When the (100) surface of Sc6AsSe3 (space group P21/m) is calculated with the study of a molecule's splitting in DFT (r2SCAN, on a path from the gas that only a learned potential relaxed) (remark: on (100)), the DFT-r2SCAN reaction barrier for H2 dissociation starting from the free molecule and clean surface is 0 eV.

We ran r2SCAN on Li2CuSn (space group F-43m) and found that its theoretical density is 5.32 g/cm³, its signed distance to the hull of all other phases (positive above) is -11 meV/atom, its energy of cohesion is 2.91 eV per atom and its DOS at EF is 0.25 per eV per atom.

When triclinic Sn3Hf12AgO32 (space group P1, triclinic) is calculated with r2SCAN (remark: the magnetic order is undecided), the max. atomic moment is 0.34 Bohr magnetons, the magnetization is 0.02 T and the magnetic energy difference ΔE = E_other − EFM (lowest-energy other order) is 0.0 meV per magnetic atom.

When MgSnAsP (space group I212121) is calculated with G0W0@r2SCAN (with r2SCAN's spin-orbit coupling added), the calculated G0W0+SOC direct band gap is 1.85 eV and the calculated energy difference between the lowest direct and fundamental quasiparticle gaps (G₀W₀ including spin–orbit coupling) is 0.00 eV.